Calculated properties

Compound; Symmetry; Functional; Remark; Energy of formation [eV per atom]
Bi2AuNi; P-3m1, no. 164; PET-OMat-S (machine-learned potential); -; -0.06
HfSr2S4; Pbam, no. 55; r²SCAN; -; -2.20
SnHfPb2O6; R3, no. 146; LDA; doubtful: it includes the strain energy of another functional's geometry; -2.22
lithium zinc phosphide (LiZnP); P63mc, no. 186; r²SCAN; -; -0.63
Ga6NP4As; R3, no. 146; r²SCAN; -; -0.43
ordered AlSb0.25As0.75; P21, no. 4; LDA; doubtful: it includes the strain energy of another functional's geometry; -0.26
RhRuSr2Si2; P-4m2, no. 115; PBEsol; -; -0.71
Hg2BeMgS4; I-42m, no. 121; HSE06; -; -0.75
Al7CuBa2; P-4m2, no. 115; SevenNet-0 (machine-learned potential); -; -0.25
CdAgCuGeS2Te2; C2, no. 5; PBEsol; -; -0.22
Rb2P5N; Fmmm, no. 69; PET-OMat-S+D3(BJ) (machine-learned potential); -; 0.10
Y2SbO2; I4/mmm, no. 139; HSE06; -; -2.87
ZrScGe; P4/nmm, no. 129; PET-OMAD-S (machine-learned potential); -; -0.75
In3AlZn2Zr2; Fmmm, no. 69; r²SCAN; -; -0.37
Sn2Pd2AuSb; R-3m, no. 166; PBEsol; -; -0.25
LaSi3; Pmmn, no. 59; vdW-DF-C09; doubtful: it includes the strain energy of another functional's geometry; -0.35
Cd2HgSTe2; Imm2; HSE06; -; -0.47
Ba2Rh2Si3Ge3; C2; HSE06; -; -0.61
Al2Au2SSe3; C2, no. 5; r²SCAN; -; -0.64
BiTaO4; Cm; HSE06; -; -2.19
MnFePtGa; F-43m; HSE06; doubtful; -0.32
TaHfCS; P-6m2, no. 187; PET-MAD-S 1.6 (machine-learned potential); -; -1.21
ZrBi2O5; Cmc21, no. 36; SevenNet-0 (machine-learned potential); -; -1.97
Y4CS3; I4/mmm, no. 139; r2SCAN+SOC; -; -1.93